First-principles data

## monoclinic NbO(PO4) (P21/c)
r2SCAN results
formation energy per atom: -2.69 eV per atom

## monoclinic RbAg3S2 (C2/m)
r2SCAN results
second-order elastic constant C11: 72.0 GPa
second-order elastic constant C12: 26.3 GPa
second-order elastic constant C13: 22.4 GPa
second-order elastic constant C22: 66.3 GPa
second-order elastic constant C23: 25.0 GPa
second-order elastic constant C33: 48.2 GPa

## orthorhombic Sc3ZrSb4 (Cmmm)
r2SCAN+rVV10 results
second-order elastic constant C11: 136 GPa
second-order elastic constant C12: 25.1 GPa
second-order elastic constant C13: 76.4 GPa
second-order elastic constant C22: 188 GPa
second-order elastic constant C23: 24.8 GPa
second-order elastic constant C33: 136 GPa

## orthorhombic Hf2Mo3B4 (Pnma)
r2SCAN results
formation energy per atom: -0.72 eV per atom

## tetragonal Ti4RhIn3 (P4/mmm)
r2SCAN results
ħω_p: 2.93 eV
Fermi velocity v_F (rms): 2.63 ×10⁵ m/s
figure of merit ρ_0λ: 17.2 ×10⁻¹⁶ Ω m²
smallest principal plasma frequency: 1.61 eV
maximum plasma frequency: 3.40 eV
ρλ along the most favorable axis: 12.6 ×10⁻¹⁶ Ω m²

## CaSnGe (Cmcm)
r2SCAN results
Ca 3d partial density of states at the Fermi level per eV per Ca atom: 0.29
Sn 5s partial density of states at the Fermi level per eV per Sn atom: 0.066
Sn 5p partial density of states at the Fermi level per eV per Sn atom: 0.47
Ge 4s partial density of states at the Fermi level per eV per Ge atom: 0.057
Ge 4p partial density of states at the Fermi level per eV per Ge atom: 0.28

## Rb2LiScF6 (Fm-3m)
r2SCAN results
effective mass of electrons: 16.00 m_0

## orthorhombic Sr2MgSnS5 (Cmc21)
r2SCAN results
formation energy per atom: -1.58 eV per atom

## monoclinic TlBi2NpO8 (C2/m)
r2SCAN shifted to the HSE06 gap+SOC results
n(589 nm) at 9° from the a axis: 2.49
n(589 nm) nearly ⊥ ab: 2.77
refractive index at 589 nm for light polarized along b: 2.75

## Sr2Ag4In3Sn (P-4m2)
r2SCAN results
avg. Bader vol. (Sr): 21.3 Å^3
avg. Bader vol. (Ag): 26.1 Å^3
avg. Bader vol. (In): 26.4 Å^3
avg. Bader vol. (Sn): 29.2 Å^3

## tetragonal BaSrZn2F8 (I-4)
HSE06 results
theoretical band-gap energy: 7.43 eV

## Cs2Pb2BrCl5 (Amm2)
HSE06 results
theoretical min. direct gap: 2.88 eV
bandgap calculated with spin–orbit coupling (SOC): 1.75 eV
theoretical E_g^dir (with SOC): 1.75 eV

## hexagonal YPd2 (P6/mmm)
r2SCAN results
CIELAB lightness: 79
CIELAB red-green coordinate a*: -1
CIELAB b*: 0.00
C*_ab: 1

## tetragonal Ba5Pt2In (I4/mcm)
r2SCAN results
worst-axis resistivity scaling figure of merit ρ_0 × λ: 63.4 ×10⁻¹⁶ Ω m²
transport spin polarization: 4 %

## rhombohedral La2Pd6B (R-3m)
r2SCAN results
remark: metallic, and in good metals electrons carry most of the heat
B/G: 4.16
longitudinal wave velocity: 4.09 km/s
transverse sound velocity: 1.75 km/s
average sound velocity: 1.97 km/s
θ_Debye: 226 K
minimum lattice thermal conductivity κ_min: 0.63 W/(m·K)

## La5CoSn (P4/mmm)
r2SCAN results
magnitude of m_s(Co) with SOC: 1.18 Bohr magnetons
total spin mag. moment incl. SO coupling: 1.43 μB per formula unit